Calculated properties

Within PBEsol, the neutral point defect Rh_Ir (next to 8 Co and 4 Ni) in Ir2RhCo4Ni (P4/mmm, No. 123) (32 atoms per supercell) is found to have a mean outward shift of the defect site's first shell of neighbours of 0.005 Å and a largest shift of a host atom of 0.013 Å.

Within PBEsol, the neutral point defect V_P (next to 3 Al and 1 In) in In2AlP3 (P21, No. 4) (24 atoms per supercell) is found to have a mean outward shift of the defect site's first shell of neighbours of -0.090 Å and a largest shift of a host atom of 0.735 Å.

The neutral point defect V_Cd (site 1 of 2) in ordered Cd0.6Zn0.4S (Imm2, No. 44) (30 atoms per supercell) was studied in r2SCAN, where its mean outward shift of the defect site's first shell of neighbours equals -0.131 Å and its largest shift of a host atom equals 0.157 Å.

The neutral point defect Fe_Gd in GdFe2 (Fd-3m, No. 227) (24 atoms per supercell) was studied in PBEsol, where its mean outward shift of the defect site's first shell of neighbours equals -0.066 Å and its largest shift of a host atom equals 0.075 Å.

Neutral vanadium on the W site (8-fold site) in Ti2V2W3 (R-3m, No. 166) (28 atoms per supercell) was studied in r2SCAN, where its mean outward shift of the defect site's first shell of neighbours equals -0.016 Å and its largest shift of a host atom equals 0.028 Å.

The neutral point defect V_Zn (site 1 of 2) in PdZn3 (I4/mmm, No. 139) (36 atoms per supercell) was studied in r2SCAN, where its mean outward shift of the defect site's first shell of neighbours equals -0.036 Å and its largest shift of a host atom equals 0.081 Å.

The neutral point defect Pt_Si (site 1 of 3) in La2Pt3AuSi4 (P-4m2, No. 115) (30 atoms per supercell) was studied in r2SCAN, where its mean outward shift of the defect site's first shell of neighbours equals 0.185 Å and its largest shift of a host atom equals 0.189 Å.

Within r2SCAN+rVV10, the neutral point defect Mo_Se (site 1 of 4) in TaMoS2Se2 (P3m1, No. 156) (36 atoms per supercell) is found to have a mean outward shift of the defect site's first shell of neighbours of -0.226 Å and a largest shift of a host atom of 0.249 Å.

A neutral C vacancy (site 4 of 6) in GeSi6C6Sn (Cm) (28-atom cell) was studied in r2SCAN, where its mean outward shift of the defect site's first shell of neighbours equals -0.059 Å and its largest shift of a host atom equals 0.303 Å.

The neutral point defect V_As (site 2 of 3) in AlB3PAs3 (Pm, No. 6) (32 atoms per supercell) was studied in r2SCAN, where its mean outward shift of the defect site's first shell of neighbours equals -0.576 Å and its largest shift of a host atom equals 2.374 Å.

The neutral point defect V_Sr (16-fold site) in Sr3Au9Ag2 (C2/m, No. 12) (28 atoms per supercell) was studied in PBEsol, where its mean outward shift of the defect site's first shell of neighbours equals -0.026 Å and its largest shift of a host atom equals 0.154 Å.

Within r2SCAN, the neutral point defect V_Ni (site 1 of 2) in TaNi6Zn (P-6m2, No. 187) (24 atoms per supercell) is found to have a mean outward shift of the defect site's first shell of neighbours of -0.021 Å and a largest shift of a host atom of 0.117 Å.

The neutral point defect V_Hg in Ag2HgGeTe4 (I-4, No. 82) (32 atoms per supercell) was studied in r2SCAN, where its mean outward shift of the defect site's first shell of neighbours equals -0.288 Å and its largest shift of a host atom equals 0.297 Å.

A neutral Ga-on-In antisite in Mg2In3GaO8 (R-3m) (56-atom cell) was studied in r2SCAN, where its mean outward shift of the defect site's first shell of neighbours equals -0.138 Å and its largest shift of a host atom equals 0.154 Å.

Within r2SCAN, a neutral Pt-on-Hf antisite in HfPt5Al (P4/mmm) (28-atom cell) is found to have a mean outward shift of the defect site's first shell of neighbours of -0.018 Å and a largest shift of a host atom of 0.051 Å.

The neutral point defect v_V in SrAgVTe3 (P21/m, No. 11) (24 atoms per supercell) was studied in r2SCAN, where its mean outward shift of the defect site's first shell of neighbours equals 0.147 Å and its largest shift of a host atom equals 0.255 Å.